harmonic transition-state theory on RPBE//rev-vdW-DF2 predicts that formation of cyclo[C(CH₂CH₃)CH₂CH₂CH₂CH₂]* and H* from cyclo[CH(CH₂CH₃)CH₂CH₂CH₂CH₂]* on the Mo(110) facet has a log10(k_rev/s⁻¹) at 300 °C, per site at unit coverages of 5.1 and a log10 of the reactive uptake coefficient per gas-surface collision at T = 300 °C of -17.4. harmonic transition-state theory on r2SCAN+rVV10//rev-vdW-DF2 predicts that the reaction Ti(CH3CH(CH3)O)2(NH)* + H* → Ti(CH3CH(CH3)O)(NH)* + CH3CH(CH3)OH* on N/Ti-terminated TiN(100) (remark: the same calculation in rev-vdW-DF2 missed its lab check on barriers; the saddle is only one stage's, and another may be higher; a lower minimum than the products' lies just after the saddle; DFT didn't follow the whole path) has a log10(k_rev/s⁻¹) at 300 °C, per site at unit coverages of 11.2. harmonic transition-state theory on r2SCAN+rVV10//rev-vdW-DF2 gives SiI₃N(C(CH₃)(NCH(CH₃)₂))(CH(CH₃)₂)* → SiI₂N(C(CH₃)(NCH(CH₃)₂))(CH(CH₃)₂)* + I* on the Co/Si-terminated CoSi(100) surface (remark: the same calculation in rev-vdW-DF2 missed its lab check on barriers; only an estimate, as no saddle converged; the slab's lower magnetic state isn't used) a log10(k_rev/s⁻¹) at 300 °C, per site at unit coverages of 3.4 and a log10 of the reactive uptake coefficient per gas-surface collision at T = 300 °C of 0.0. harmonic transition-state theory on r2SCAN+rVV10//rev-vdW-DF2 gives CHCHC(a) → C₂H₂(a) + C(a) on the Si-terminated (111) face of the C54 polymorph of TiSi₂ (remark: the same calculation in rev-vdW-DF2 missed its lab check on barriers; the surface itself rearranges; the saddle has no imaginary mode on a rigid slab) a log10(k_rev/s⁻¹) at 300 °C, per site at unit coverages of 2.1. harmonic transition-state theory on optB88-vdW//rev-vdW-DF2 predicts that the reaction H2O* + I* → HI* + OH* on Si-terminated tetragonal WSi2(112) (remark: the same calculation in rev-vdW-DF2 missed its lab check on barriers) has a log10(k_rev/s⁻¹) at 300 °C, per site at unit coverages of 12.6. harmonic transition-state theory on optB88-vdW//rev-vdW-DF2 gives the reaction Ta(NH3)Cp(CO)2* → Ta(NH3)Cp(CO)* + CO* on N-terminated ε-TaN(10-11) (remark: the same calculation in rev-vdW-DF2 missed its lab check on barriers; the barrier may be far too high, as the path may not begin at the reactant's lowest pose; an earlier saddle may be higher) a log10(k_rev/s⁻¹) at 300 °C, per site at unit coverages of 8.3. harmonic transition-state theory on RPBE//rev-vdW-DF2 gives the reaction C6H6* → cyclo[CCHCHCHCHCH]* + H* on Al-terminated Al3Ti(110) a log10(k_rev/s⁻¹) at 300 °C, per site at unit coverages of 3.1 and a log10 of the reactive uptake coefficient per gas-surface collision at T = 300 °C of -18.8. harmonic transition-state theory on optB88-vdW//rev-vdW-DF2 predicts that SiI₂CH₃* → CH₃* + SiI₂* on Si-terminated tetragonal MoSi₂(112) (remark: the same calculation in rev-vdW-DF2 missed its lab check on barriers; a pose with a barely broken bond is lower; only an estimate, as no saddle converged) has a log10(k_rev/s⁻¹) at 300 °C, per site at unit coverages of 1.4. harmonic transition-state theory on rev-vdW-DF2 predicts that the reaction O3* → O2* + O* on Ir(211) (remark: this method missed its lab check on barriers; it probably has a faster way to split; no saddle, as the path falls straight to the products) has a log10(k_rev/s⁻¹) at 300 °C, per site at unit coverages of -11.9 and a log10 of the reactive uptake coefficient per gas-surface collision at T = 300 °C of 0.0. harmonic transition-state theory on RPBE//rev-vdW-DF2 gives the reaction Ru(dmbd)(CO)3* → Ru(CO)3* + dmbd* on Ru(10-11) (dmbd: 2,3-dimethylbutadiene) (remark: a ligand is bound by another atom than usual; it probably has a faster way to split; only an estimate, as no saddle converged) a log10(k_rev/s⁻¹) at 300 °C, per site at unit coverages of 5.5. harmonic transition-state theory on optB88-vdW//rev-vdW-DF2 gives the reaction Al(CH3CH(CH2)CH3)2* + TaCl5* → Al(CH3CH(CH2)CH3)2Cl* + TaCl4* on Al-terminated Al3Ta(110) (remark: the same calculation in rev-vdW-DF2 missed its lab check on barriers; a pose with a barely broken bond is lower; the program warned about an electronic state) a log10(k_rev/s⁻¹) at 300 °C, per site at unit coverages of 0.4. harmonic transition-state theory on rev-vdW-DF2 predicts that SiH₃SiHSiH₃(ads) → SiH₃SiH(ads) + SiH₃(ads) on TaSi₂(10-12) with Si termination (remark: this method missed its lab check on barriers; the saddle has no imaginary mode on a rigid slab; the saddle is mainly another motion than the bond's breaking; further bonds break past the saddle) has a log10(k_rev/s⁻¹) at 300 °C, per site at unit coverages of 4.2. harmonic transition-state theory on r2SCAN+rVV10//rev-vdW-DF2 predicts that the reaction CuI* + Al* → AlI* + Cu* on Al-terminated θ-CuAl2(001) (remark: the same calculation in rev-vdW-DF2 missed its lab check on barriers; the surface itself rearranges; the saddle is only one stage's, and another may be higher; DFT didn't follow the whole path) has a log10(k_rev/s⁻¹) at 300 °C, per site at unit coverages of 13.1. harmonic transition-state theory on r2SCAN+rVV10//rev-vdW-DF2 gives the reaction TiCpCl3* → Ti(cyclo[CCHCHCHCH])Cl3* + H* on Si-terminated TiSi(210) (axes b < c < a) (remark: the same calculation in rev-vdW-DF2 missed its lab check on barriers; a bond is so stretched that an adsorbate may be little more than its pieces; the barrier may be too low, as DFT didn't follow the whole path) a log10(k_rev/s⁻¹) at 300 °C, per site at unit coverages of 2.0. harmonic transition-state theory on rev-vdW-DF2 predicts that the reaction SiCl3N(C(CH3)(NCH3))(CH3)* → SiCl2N(C(CH3)(NCH3))(CH3)* + Cl* on Si-terminated CoSi2(111) (remark: this method missed its lab check on barriers; the saddle is mainly another motion than the bond's breaking) has a log10(k_rev/s⁻¹) at 300 °C, per site at unit coverages of -8.1 and a log10 of the reactive uptake coefficient per gas-surface collision at T = 300 °C of -9.1. harmonic transition-state theory on r2SCAN+rVV10//rev-vdW-DF2 predicts that the reaction CN* → C* + N* on Rh(111) precovered with 4.0 C per nm² (1.01 nm² cell) (remark: the same calculation in rev-vdW-DF2 missed its lab check on clean surfaces' barriers; the slab's lower magnetic state isn't used) has a log10(k_rev/s⁻¹) at 300 °C, per site at unit coverages of -1.3. harmonic transition-state theory on r2SCAN+rVV10//rev-vdW-DF2 gives the loss of one F atom from adsorbed AlFI₃ to the Al/Ir-terminated IrAl(110) surface, leaving AlI₃* and F* (remark: the same calculation in rev-vdW-DF2 missed its lab check on barriers; the barrier may be far too high, as the path may not begin at the reactant's lowest pose; only an estimate, as no saddle converged) a log10(k_rev/s⁻¹) at 300 °C, per site at unit coverages of 6.1. harmonic transition-state theory on optB88-vdW//rev-vdW-DF2 gives the reaction Al(acac)I* → Al(acac)* + I* on Al/Rh-terminated RhAl(110) (acac: acetylacetonate) (remark: the same calculation in rev-vdW-DF2 missed its lab check on barriers; an earlier saddle may be higher) a log10(k_rev/s⁻¹) at 300 °C, per site at unit coverages of 10.6. harmonic transition-state theory on rev-vdW-DF2 gives the reaction Mo(NH3)* → Mo* + NH3* on Mo/N-terminated β-Mo2N(001) (remark: this method missed its lab check on barriers; the program warned about an electronic state) a log10(k_rev/s⁻¹) at 300 °C, per site at unit coverages of 7.4. harmonic transition-state theory on optB88-vdW//rev-vdW-DF2 gives the loss of one N atom from adsorbed CCN to the Al/Co-terminated CoAl(110) surface, leaving C2* and N* (remark: the same calculation in rev-vdW-DF2 missed its lab check on barriers; the program warned about an electronic state) a log10(k_rev/s⁻¹) at 300 °C, per site at unit coverages of -2.8. harmonic transition-state theory on RPBE//rev-vdW-DF2 predicts that the surface reaction TiBr₂* → TiBr* + Br* on the Al-terminated γ-TiAl(110) surface has a log10(k_rev/s⁻¹) at 300 °C, per site at unit coverages of 11.4. harmonic transition-state theory on optB88-vdW//rev-vdW-DF2 predicts that the reaction NbH2Cp2* → NbH2(Cp)* + (Cp)* on Si-terminated NbSi2(10-12) (remark: the same calculation in rev-vdW-DF2 missed its lab check on barriers; the surface itself rearranges; a much lower path may exist; the saddle is mainly another motion than the bond's breaking) has a log10(k_rev/s⁻¹) at 300 °C, per site at unit coverages of -11.4. harmonic transition-state theory on RPBE//rev-vdW-DF2 gives the surface reaction (CH₃)₂NNH₂_ads → N(CH₃)₂_ads + NH₂_ads over Cu(111) a log10(k_rev/s⁻¹) at 300 °C, per site at unit coverages of 3.1 and a log10 of the reactive uptake coefficient per gas-surface collision at T = 300 °C of -12.5. harmonic transition-state theory on r2SCAN+rVV10//rev-vdW-DF2 gives the elementary step NH₃* + O* → NH₂* + OH* on Co(0001) (remark: the same calculation in rev-vdW-DF2 missed its lab check on barriers) a log10(k_rev/s⁻¹) at 300 °C, per site at unit coverages of 6.8. harmonic transition-state theory on rev-vdW-DF2 predicts that the Si₃H₈* → SiH₃SiHSiH₃* + H* step on the Ni-terminated δ-Ni₂Si(100) slab (axes b < a < c) (remark: this method missed its lab check on barriers; a bond is so stretched that an adsorbate may be little more than its pieces; the barrier may be too low, as DFT didn't follow the whole path; it probably has a faster way to split) has a log10(k_rev/s⁻¹) at 300 °C, per site at unit coverages of 2.7. harmonic transition-state theory on RPBE//rev-vdW-DF2 predicts that the reaction Ru(C6H6)(chd)* → Ru(chd)* + C6H6* on Al-terminated RuAl(100) (chd: 1,3-cyclohexadiene) (remark: only an estimate, as no saddle converged) has a log10(k_rev/s⁻¹) at 300 °C, per site at unit coverages of -16.6 and a log10 of the reactive uptake coefficient per gas-surface collision at T = 300 °C of -20.4. harmonic transition-state theory on r2SCAN+rVV10//rev-vdW-DF2 predicts that the reaction SiCl₂I₂(a) → SiClI₂(a) + Cl(a) on PtSi(011), Si termination, b < a < c axis convention (remark: the same calculation in rev-vdW-DF2 missed its lab check on barriers; a bond is so stretched that an adsorbate may be little more than its pieces; further bonds break past the saddle) has a log10(k_rev/s⁻¹) at 300 °C, per site at unit coverages of -8.9. harmonic transition-state theory on rev-vdW-DF2 predicts that the loss of one Cl atom from adsorbed Zn(C₂H₅)Cl to the W(110) surface, leaving Zn(C₂H₅)* and Cl* (remark: this method missed its lab check on barriers; no saddle, as the path falls straight to the products; a reactant or product has no intact minimum) has a log10(k_rev/s⁻¹) at 300 °C, per site at unit coverages of 3.5. harmonic transition-state theory on optB88-vdW//rev-vdW-DF2 predicts that the reaction Ni(tmeda)Cl* + Al(CH3)3Cl* → Ni(tmeda)(CH3)Cl* + Al(CH3)2Cl* on Al/Ni-terminated NiAl(110) (tmeda: tetramethylethylenediamine) (remark: the same calculation in rev-vdW-DF2 missed its lab check on barriers; a bond is so stretched that an adsorbate may be little more than its pieces; the barrier may be far too high, as the path may not begin at the reactant's lowest pose; only an estimate, as no saddle converged; further bonds break past the saddle) has a log10(k_rev/s⁻¹) at 300 °C, per site at unit coverages of -8.3. harmonic transition-state theory on RPBE//rev-vdW-DF2 gives the reaction Si₂H₆(a) → SiH₃SiH₂(a) + H(a) on IrSi(011), Si termination, b < a < c axis convention (remark: an adsorbate has partly split; it probably has a faster way to split) a log10(k_rev/s⁻¹) at 300 °C, per site at unit coverages of -4.7. harmonic transition-state theory on r2SCAN+rVV10//rev-vdW-DF2 predicts that acac* + CH₃CH₂OH* → Hacac* + CH₃CH₂O* on Ni(111) (Hacac: acetylacetone (enol), acac: acetylacetonate) (remark: the same calculation in rev-vdW-DF2 missed its lab check on barriers) has a log10(k_rev/s⁻¹) at 300 °C, per site at unit coverages of 11.9. harmonic transition-state theory on optB88-vdW//rev-vdW-DF2 gives the surface reaction SiHOCH(CH₂N(CH₃)₂)(CH₃)(ads) → dmap(ads) + SiH(ads) on Ni/Si-terminated NiSi(111) (dmap: 1-dimethylamino-2-propoxide) (remark: the same calculation in rev-vdW-DF2 missed its lab check on barriers; the saddle has no imaginary mode on a rigid slab; the barrier may be too low, as DFT didn't follow the whole path) a log10(k_rev/s⁻¹) at 300 °C, per site at unit coverages of 3.4.